DFT results

At the GGA-PBEsol level, a (001) MgO/ZnO superlattice in the rock-salt structure (periodic 2/2 stack of cation planes, vanishing stress tensor, sp. gr. P4/nmm) (remark: not checked against measurements) shows a lowest non-acoustic phonon frequency at the gamma point (16-atom cell, LO-TO splitting omitted) of 120 cm⁻¹ and a max. optical phonon freq. at Γ (16-atom cell, no NAC) of 566 cm⁻¹.
According to GGA-PBEsol, perovskite-phase PbTiO<sub>3</sub> (film orientation: (111), biaxial strain: +2%, space group: Cm, No. 8) (remark: not checked against measurements) has a lowest non-acoustic phonon frequency at the gamma point (20-atom cell, LO-TO splitting omitted) of 36 cm⁻¹ and a max. optical phonon freq. at Γ (20-atom cell, no NAC) of 801 cm⁻¹.
According to GGA-PBEsol, perovskite BaTiO3 with 6 Nd for Ba and 6 Al for Ti in 8 formula units (one quasi-random cell, stress-free, space group Ama2) (remark: not checked against measurements; its symmetry isn't settled; one mode may be slightly unstable; a negative frequency is imaginary) has a lowest non-acoustic phonon frequency at the gamma point (40-atom cell, LO-TO splitting omitted) of -16 cm⁻¹ and a max. optical phonon freq. at Γ (40-atom cell, no NAC) of 789 cm⁻¹.
At the GGA-PBEsol level, rutile TiO2 with 1 Y for Ti and 1 Sb for Ti in 16 formula units (lowest arrangement found, stress-free, space group Cm) (remark: not checked against measurements; the rutile cell can't hold a distortion that may lower it) shows a lowest non-acoustic phonon frequency at the gamma point (48-atom cell, LO-TO splitting omitted) of 37 cm⁻¹ and a max. optical phonon freq. at Γ (48-atom cell, no NAC) of 800 cm⁻¹.
According to GGA-PBEsol, anatase TiO2 with 1 Zn for Ti and 1 W for Ti in 16 formula units (lowest arrangement found, stress-free, space group Pmm2) (remark: not checked against measurements) has a lowest non-acoustic phonon frequency at the gamma point (48-atom cell, LO-TO splitting omitted) of 53 cm⁻¹ and a max. optical phonon freq. at Γ (48-atom cell, no NAC) of 862 cm⁻¹.
According to GGA-PBEsol, Sr-substituted rocksalt CaO (8 Sr_Ca per 16-f.u. cell) (one special quasirandom structure, stress-free, space group P1) (remark: not checked against measurements) has a lowest non-acoustic phonon frequency at the gamma point (32-atom cell, LO-TO splitting omitted) of 114 cm⁻¹ and a max. optical phonon freq. at Γ (32-atom cell, no NAC) of 466 cm⁻¹.
At the GGA-PBEsol level, a (110)-stacked superlattice of perovskite-structured SrTiO<sub>3</sub> and CaTiO<sub>3</sub> (periodic 2/2 stack of cation planes, vanishing stress tensor, sp. gr. P-1) (remark: not checked against measurements) shows a lowest non-acoustic phonon frequency at the gamma point (80-atom cell, LO-TO splitting omitted) of 33 cm⁻¹ and a max. optical phonon freq. at Γ (80-atom cell, no NAC) of 808 cm⁻¹.
At the GGA-PBEsol level, perovskite CaTiO3 with 1 K for Ca and 1 Ta for Ti in 8 formula units (one quasi-random cell, stress-free, space group P1) (remark: not checked against measurements) shows a lowest non-acoustic phonon frequency at the gamma point (40-atom cell, LO-TO splitting omitted) of 68 cm⁻¹ and a max. optical phonon freq. at Γ (40-atom cell, no NAC) of 839 cm⁻¹.
At the GGA-PBEsol level, rock-salt CaO with 2 Be for Ca in 16 formula units (one quasi-random cell, stress-free, space group P-1) (remark: not checked against measurements) shows a lowest non-acoustic phonon frequency at the gamma point (32-atom cell, LO-TO splitting omitted) of 127 cm⁻¹ and a max. optical phonon freq. at Γ (32-atom cell, no NAC) of 820 cm⁻¹.